Simulation summary

r2SCAN and r2SCAN+rVV10 predicts that In2ZnS4 (space group R3m) has a static dielectric constant of 12.0.